Simulation summary

Compound	Space group	Theory	Result
BaPdPtBi2	P21/m	r2SCAN+rVV10	(Vxx − Vyy)/Vzz at the Ba site 0.20
K2Tl2Te2Se	C2/m, No. 12	r2SCAN+rVV10	(Vxx − Vyy)/Vzz at the Te site 0.03
CrCoIr2	Cmcm, No. 63	r²SCAN	(Vxx − Vyy)/Vzz at the Co site 0.27
Pd2PtAg	Cmmm, No. 65	r²SCAN	(Vxx − Vyy)/Vzz at the Pd site 0.13; EFG tensor eigenvalue Vzz for Pt -4.17 ×10²¹ V/m²; (Vxx − Vyy)/Vzz at the Pt site 0.68
RuPd2Pt9	P4/mmm, No. 123	r²SCAN	(Vxx − Vyy)/Vzz at the Ru site 0.16
MoCoIr2	Cmcm	r²SCAN	(Vxx − Vyy)/Vzz at the Mo site 0.39
YHfIr	Pnma, No. 62	r²SCAN	(Vxx − Vyy)/Vzz at the Hf site 0.01
Y2Ni2Pt5Zn	P4/mbm, No. 127	r²SCAN	(Vxx − Vyy)/Vzz at the Ni site 0.06
NiRhPt2	Cmmm	r²SCAN	(Vxx − Vyy)/Vzz at the Rh site 0.03
Ag6HgF12	R-3, No. 148	r²SCAN	(Vxx − Vyy)/Vzz at the Ag site 0.43; EFG tensor eigenvalue Vzz for Hg 8.13 ×10²¹ V/m²; (Vxx − Vyy)/Vzz at the Hg site 0.00; magnitude of e²qQ/h at the Hg site 76.1 MHz; highest pure quadrupole resonance frequency of mercury 38.1 MHz
Ag4Au3Sn2	C2/m, No. 12	r²SCAN	(Vxx − Vyy)/Vzz at the Sn site 0.38
La4Ni	I4/m	r²SCAN	(Vxx − Vyy)/Vzz at the Ni site 0.00
LuPt2B	P6222, No. 180	r²SCAN	(Vxx − Vyy)/Vzz at the B site 0.16
LaAu2As2	Cmcm	r²SCAN	(Vxx − Vyy)/Vzz at the La site 0.03
Cs2K2Au2O	C2/m, No. 12	r²SCAN	(Vxx − Vyy)/Vzz at the O site 0.12
Y4Al	I4/m, No. 87	r²SCAN	(Vxx − Vyy)/Vzz at the Al site 0.00
CaCuAuSi2	I-4m2, No. 119	r²SCAN	(Vxx − Vyy)/Vzz at the Si site 0.76
BaSr2Ir	Cm, No. 8	r2SCAN+rVV10	(Vxx − Vyy)/Vzz at the Ba site 0.23; EFG tensor eigenvalue Vzz for Ir -5.11 ×10²¹ V/m²; (Vxx − Vyy)/Vzz at the Ir site 0.34
Ba4Cu	I4/m, No. 87	r²SCAN	(Vxx − Vyy)/Vzz at the Cu site 0.00
TlIrH2Cl8	P-1	r2SCAN+rVV10	(Vxx − Vyy)/Vzz at the Tl site 0.32; EFG tensor eigenvalue Vzz for Ir -15.5 ×10²¹ V/m²; (Vxx − Vyy)/Vzz at the Ir site 0.06; magnitude of e²qQ/h at the Ir site 306 MHz; highest pure quadrupole resonance frequency of iridium 153 MHz
Ta2MnCoIr2Zn2	P-4m2	r²SCAN	(Vxx − Vyy)/Vzz at the Zn site 0.58
ThMgHg	P-62m, No. 189	r²SCAN	(Vxx − Vyy)/Vzz at the Th site 0.40
Hf2PtAl3	R-3m	r²SCAN	(Vxx − Vyy)/Vzz at the Al site 0.78
Rb2MnIr3O12	R-3m, No. 166	r²SCAN	(Vxx − Vyy)/Vzz at the Ir site 0.07; magnitude of e²qQ/h at the Ir site 346 MHz; highest pure quadrupole resonance frequency of iridium 173 MHz
Ni14RhPt	Amm2	r²SCAN	(Vxx − Vyy)/Vzz at the Rh site 0.56; EFG tensor eigenvalue Vzz for Pt -2.94 ×10²¹ V/m²; (Vxx − Vyy)/Vzz at the Pt site 0.67
FeRh2Ir2	Immm	r²SCAN	(Vxx − Vyy)/Vzz at the Fe site 0.08; EFG tensor eigenvalue Vzz for Ir -4.97 ×10²¹ V/m²; (Vxx − Vyy)/Vzz at the Ir site 0.68
Sr2RhAu	Amm2, No. 38	r²SCAN	(Vxx − Vyy)/Vzz at the Rh site 0.10; EFG tensor eigenvalue Vzz for Au 25.5 ×10²¹ V/m²; (Vxx − Vyy)/Vzz at the Au site 0.78; magnitude of e²qQ/h at the Au site 337 MHz; highest pure quadrupole resonance frequency of gold 185 MHz
Ti2MnPdPt2Al2	P-4m2, No. 115	r²SCAN	(Vxx − Vyy)/Vzz at the Ti site 0.23
WPt5	Cmmm, No. 65	r²SCAN	(Vxx − Vyy)/Vzz at the W site 0.59
Ni2Rh6Pt	C2/m	r²SCAN	(Vxx − Vyy)/Vzz at the Ni site 0.20; EFG tensor eigenvalue Vzz for Pt -3.95 ×10²¹ V/m²; (Vxx − Vyy)/Vzz at the Pt site 0.74
Mn2RuIr	P4/mmm	r²SCAN	(Vxx − Vyy)/Vzz at the Mn site 0.71; EFG tensor eigenvalue Vzz for Ru 2.47 ×10²¹ V/m²
Ca4AuZn2	I4/mmm, No. 139	r²SCAN	(Vxx − Vyy)/Vzz at the Ca site 0.10; EFG tensor eigenvalue Vzz for Au 16.5 ×10²¹ V/m²; (Vxx − Vyy)/Vzz at the Au site 0.00